compound & symmetry & method & result \\
\hline
trigonal NaTlSO$_{4}$ & P31c & r2SCAN & mean Bader charge on sodium atoms 0.90 e; mean Bader charge on thallium atoms 0.84 e; mean Bader charge on sulfur atoms 4.06 e; mean Bader charge on oxygen atoms -1.45 e \\
La2Zr2O5Te2 & I4/mmm & r²SCAN+rVV10 & mean Bader charge on lanthanum atoms 1.88 e; mean Bader charge on zirconium atoms 2.61 e; mean Bader charge on oxygen atoms -1.35 e; mean Bader charge on tellurium atoms -1.11 e \\
triclinic Pd$_{5}$Pt$_{2}$Au$_{2}$ & P$\bar{1}$ & r2SCAN & mean Bader charge on palladium atoms 0.08 e; mean Bader charge on platinum atoms -0.14 e; mean Bader charge on gold atoms -0.07 e \\
ScZrFeCu & F-43m & r2SCAN & mean Bader charge on scandium atoms 1.44 e; mean Bader charge on zirconium atoms 1.20 e; mean Bader charge on iron atoms -1.36 e; mean Bader charge on copper atoms -1.27 e \\
tetragonal Sr$_{2}$Ag$_{3}$GaSn$_{4}$ & P$\bar{4}$m2 & r2SCAN & mean Bader charge on strontium atoms 1.42 e; mean Bader charge on silver atoms -0.55 e; mean Bader charge on gallium atoms -0.08 e; mean Bader charge on tin atoms -0.28 e \\
triclinic Y$_{2}$Cu(SO$_{4}$)$_{2}$(TeO$_{3}$)$_{2}$ & P$\bar{1}$ & r2SCAN & mean Bader charge on yttrium atoms 2.35 e; mean Bader charge on copper atoms 1.25 e; mean Bader charge on tellurium atoms 2.43 e; mean Bader charge on sulfur atoms 4.09 e; mean Bader charge on oxygen atoms -1.36 e \\
Ba2MgSb2 & Cmc21 & r²SCAN+rVV10 & mean Bader charge on barium atoms 1.29 e; mean Bader charge on magnesium atoms 1.48 e; mean Bader charge on antimony atoms -2.03 e \\
rhombohedral Tl$_{3}$La$_{3}$HfSe$_{8}$ & R$\bar{3}$m & r²SCAN+rVV10 & mean Bader charge on thallium atoms 0.58 e; mean Bader charge on lanthanum atoms 1.83 e; mean Bader charge on hafnium atoms 2.12 e; mean Bader charge on selenium atoms -1.17 e \\
tetragonal Sr$_{2}$RhAu$_{3}$In$_{4}$ & P$\bar{4}$m2 & r2SCAN & mean Bader charge on strontium atoms 1.45 e; mean Bader charge on rhodium atoms -0.75 e; mean Bader charge on gold atoms -1.16 e; mean Bader charge on indium atoms 0.33 e \\
triclinic C$_{30}$H$_{24}$F$_{6}$N$_{8}$O$_{8}$S$_{2}$Zn & P$\bar{1}$ & r²SCAN+rVV10 & mean Bader charge on zinc atoms 1.35 e; mean Bader charge on carbon atoms 0.44 e; mean Bader charge on oxygen atoms -1.35 e; mean Bader charge on nitrogen atoms -1.32 e; mean Bader charge on hydrogen atoms 0.16 e; mean Bader charge on sulfur atoms 3.50 e \\
orthorhombic Au$_{2}$ZnAl$_{2}$ & Pmmn & r2SCAN & mean Bader charge on gold atoms -2.09 e; mean Bader charge on zinc atoms 0.48 e; mean Bader charge on aluminum atoms 1.85 e \\
trigonal LaMgIrO$_{6}$ & P312 & r2SCAN & mean Bader charge on lanthanum atoms 2.28 e; mean Bader charge on magnesium atoms 1.76 e; mean Bader charge on iridium atoms 2.46 e; mean Bader charge on oxygen atoms -1.08 e \\
orthorhombic Fr$_{3}$InSb$_{2}$ & Ibam & r²SCAN+rVV10 & mean Bader charge on francium atoms 0.68 e; mean Bader charge on indium atoms 0.39 e; mean Bader charge on antimony atoms -1.21 e \\
tetragonal Mg$_{5}$Zr & P4/mmm & r2SCAN & mean Bader charge on magnesium atoms 0.30 e; mean Bader charge on zirconium atoms -1.51 e \\
monoclinic FrCr$_{3}$S$_{5}$ & C2/m & r2SCAN & mean Bader charge on francium atoms 0.82 e; mean Bader charge on chromium atoms 1.40 e; mean Bader charge on sulfur atoms -1.01 e \\
tetragonal HfAu$_{3}$ & I4/mmm & r2SCAN & mean Bader charge on hafnium atoms 1.94 e; mean Bader charge on gold atoms -0.65 e \\
tetragonal BaGaAl & P4/nmm & r2SCAN & mean Bader charge on barium atoms 1.08 e; mean Bader charge on gallium atoms -1.51 e; mean Bader charge on aluminum atoms 0.43 e \\
triclinic AgBi$_{6}$O$_{4}$(PO$_{4}$)$_{4}$ & P$\bar{1}$ & r2SCAN & mean Bader charge on silver atoms 1.10 e; mean Bader charge on bismuth atoms 2.05 e; mean Bader charge on phosphorus atoms 3.86 e; mean Bader charge on oxygen atoms -1.44 e \\
monoclinic C$_{14}$H$_{15}$ClN$_{2}$ & P2$_{1}$ & r²SCAN+rVV10 & mean Bader charge on carbon atoms 0.14 e; mean Bader charge on hydrogen atoms 0.05 e; mean Bader charge on nitrogen atoms -1.24 e; mean Bader charge on chlorine atoms -0.28 e \\
LaRhGa3 & Cmcm & r2SCAN & mean Bader charge on lanthanum atoms 1.54 e; mean Bader charge on rhodium atoms -1.03 e; mean Bader charge on gallium atoms -0.17 e \\
orthorhombic Zr$_{3}$TaNi$_{2}$ & Fmm2 & r2SCAN & mean Bader charge on zirconium atoms 1.00 e; mean Bader charge on tantalum atoms -0.29 e; mean Bader charge on nickel atoms -1.35 e \\
BaAl3Br12 & R3c & r²SCAN+rVV10 & mean Bader charge on barium atoms 1.57 e; mean Bader charge on aluminum atoms 2.36 e; mean Bader charge on bromine atoms -0.72 e \\
AgInMo2O8 & P-3m1 & r2SCAN & mean Bader charge on silver atoms 0.76 e; mean Bader charge on indium atoms 2.13 e; mean Bader charge on molybdenum atoms 2.75 e; mean Bader charge on oxygen atoms -1.05 e \\
Y2In3Sn3 & Pmmm & r2SCAN & mean Bader charge on yttrium atoms 1.52 e; mean Bader charge on indium atoms -0.35 e; mean Bader charge on tin atoms -0.66 e \\